{"formula": "(0001)-oriented β-Si3N4 with 6.0 NH2 and 6.0 NH surface species per nm²", "case": "band of the symmetric N-H stretch of NH2 bonded to Si (one mode per cell) at the reacting site after the step N-H* + HfI4 → N-HfI3* + HI, slab model with a cell area of 1.5 nm²", "xc": "r²SCAN+rVV10", "remark": "the product may have lower forms", "average bond length for the stretching mode [Å]": 1.012, "axial component of the bond's Cartesian interatomic force constant [eV/Å²]": 41.6}
{"formula": "α-cristobalite SiO2(101) surface with 4.9 single silanol groups per nm²", "case": "band of the Si-O stretch of O bonded to Hf and Si (mixed with the Hf-O stretch of O bonded to Hf and Si; one mode per cell) at the reacting site before the step O-HfCl3* + MeOH → O-HfCl2(OMe)* + HCl (earlier: HfCl4 binds at O-H and loses Cl as HCl), slab model with a cell area of 1.6 nm²", "xc": "rev-vdW-DF2", "average bond length for the stretching mode [Å]": 1.631}
{"formula": "Si(100)-(2×1), with one H on each dimer atom", "case": "band of the C-C stretch of CH3 bonded to C (mixed with the skeletal bend at C bonded to three C and Hf; 2 modes per cell) at the reacting site after the step Si-H* + Hf(MeCp)2Me(OMe) → Si-Hf(MeCp)2(OMe)* + CH4, 1.2 nm² cell", "xc": "r²SCAN+rVV10", "remark": "the product may have lower forms", "average bond length for the stretching mode [Å]": 1.492, "axial component of the bond's Cartesian interatomic force constant [eV/Å²]": 22.2, "fraction of the band's vibrational character from the assigned motion [%]": 39}
{"formula": "amorphous InGaZnO4 with 6.9 OH per nm²", "case": "band of the antisymmetric C-H stretch of CH3 bonded to C (mixed with the antisymmetric C-H stretch of CH2 bonded to C and Zn; 3 modes per cell) at the reacting site after the step O-H* + ZnEt2 → O-ZnEt* + C2H6, 1.2 nm² cell", "xc": "PBEsol", "remark": "one small patch, and a learned potential made the glass; the product may have lower forms", "average bond length for the stretching mode [Å]": 1.105}
{"formula": "Ru(0001) with hcp-site O at one-quarter-monolayer coverage in a (2×2) arrangement", "case": "band of the Hf-Cl stretch of Cl bonded to Hf (one mode per cell) at the reacting site after the step HfCl4 → HfCl3* + Cl*, slab model with a cell area of 1.0 nm²", "xc": "PBEsol", "remark": "the product may have lower forms", "average bond length for the stretching mode [Å]": 2.345}
{"formula": "amorphous HfO2 slab bearing 6.7 OH per square nanometer of surface", "case": "band of the O-H stretch of hydrogen-bonded OH bonded to two Hf (the lower in wavenumber of 2 such; one mode per cell) at the reacting site after the step O-H* + O-HfCl3* → (O)2HfCl2* + HCl (earlier: HfCl4 binds at O-H and loses Cl as HCl), slab model with a cell area of 1.2 nm²", "xc": "PBEsol", "remark": "one small patch, and a learned potential made the glass; the product may have lower forms", "average bond length for the stretching mode [Å]": 0.988}
{"formula": "AlN(10-10), with one NH2 on each top Al and one H on each top N", "case": "band of the antisymmetric N-H stretch of weakly hydrogen-bonded NH2 bonded to Al (2 modes per cell) at the reacting site after the step N-H* + N-Hf(NH2)3* → (N)2Hf(NH2)2* + NH3 (earlier: HfCl4 binds at N-H and loses Cl as HCl, then NH3 replaces the grafted group's Cl with NH2, releasing HCl (three times)), 0.9 nm² cell", "xc": "rev-vdW-DF2", "remark": "the product may have lower forms", "average bond length for the stretching mode [Å]": 1.021}